Calculations on Al4Ni3Ag (P-4m2) with DFT (PBEsol) yield a density of states within about 0.2 eV of the Fermi level of 0.340 states/eV per atom. Calculations on TaPtTe4 (P2/m) with DFT-LDA yield a density of states within about 0.2 eV of the Fermi level of 0.598 states/eV per atom. Calculations on Sb2WZr6 (P-62m) with DFT (PBEsol) yield a density of states within about 0.2 eV of the Fermi level of 0.743 states/eV per atom, a shear modulus (Hill average) of 50.58 GPa, a Young's modulus (Hill average) of 133.2 GPa, an elastic constant C11 of 184.2 GPa, an elastic constant C12 of 112.2 GPa and an elastic constant C13 of 86.42 GPa. Calculations on GeIr3 (Fm-3m) with MN15-L yield a density of states within about 0.2 eV of the Fermi level of 1.140 states/eV per atom and a mean Fermi velocity of 2.859 10⁵ m/s. Calculations on AuSnBi (R-3m) with r²SCAN+D3(BJ) yield a density of states within about 0.2 eV of the Fermi level of 0.440 states/eV per atom. Calculations on CoFe6Pt (P-6m2) with TM (remark: not the ground state) yield a density of states within about 0.2 eV of the Fermi level of 0.867 states/eV per atom, a spin polarisation near the Fermi level of -65.01 % and a largest spin moment on one atom of 2.748 μB. Calculations on AuZn (P2_1/m) with HSE06 hybrid DFT yield a density of states within about 0.2 eV of the Fermi level of 0.210 states/eV per atom. With r²SCAN+rVV10, we obtain for Ag2NiW3 (P4/mmm) (on the lattice of W3Ir2Ni) a density of states within about 0.2 eV of the Fermi level of 0.938 states/eV per atom. With r2SCAN meta-GGA, we obtain for Mo2Ni (I4/mcm) (+0.8% biaxial strain in the (001) plane) a density of states within about 0.2 eV of the Fermi level of 0.995 states/eV per atom, an energy relative to the unstrained cell of 2.315 meV/atom and a mean in-plane stress, positive in tension of 3.391 GPa. Calculations on GeKO (I4/mmm) (on the lattice of RbGeO) with r2SCAN meta-GGA yield a density of states within about 0.2 eV of the Fermi level of 0.264 states/eV per atom. Calculations on Ni2SbZr (P6_3/mmc) with AM05 yield a density of states within about 0.2 eV of the Fermi level of 0.734 states/eV per atom. With rVV10, we obtain for HfTe (P4/nmm) (+1.2% biaxial strain in the (001) plane) a density of states within about 0.2 eV of the Fermi level of 0.692 states/eV per atom, a mean Fermi velocity of 3.001 10⁵ m/s, an energy relative to the unstrained cell of 4.370 meV/atom and a mean in-plane stress, positive in tension of 2.274 GPa. With r2SCAN meta-GGA, we obtain for Al5Ir3Pt2 (P4/mmm) (+1% biaxial strain in the (001) plane) a density of states within about 0.2 eV of the Fermi level of 0.247 states/eV per atom and a mean in-plane stress, positive in tension of 1.741 GPa. Calculations on AsCoRu (F-43m) with DFT (PBEsol) yield a density of states within about 0.2 eV of the Fermi level of 1.342 states/eV per atom, a mean Fermi velocity of 3.416 10⁵ m/s, a spin polarisation near the Fermi level of -27.03 %, a shear modulus (Hill average) of 50.24 GPa, a Young's modulus (Hill average) of 139.8 GPa and an elastic constant C11 of 319.8 GPa. Calculations on FeNi4Pt4Ru (P4mm) (-0.75% biaxial strain in the (110) plane) with HSEsol yield a density of states within about 0.2 eV of the Fermi level of 0.417 states/eV per atom, a spin polarisation near the Fermi level of -20.15 % and a largest spin moment on one atom of 3.391 μB. Calculations on Co2GaHf2Pt2Zn (P-4m2) (at 4.5 GPa) with vdW-DF2 yield a density of states within about 0.2 eV of the Fermi level of 0.657 states/eV per atom, a spin polarisation near the Fermi level of -20.25 % and a largest spin moment on one atom of 0.926 μB.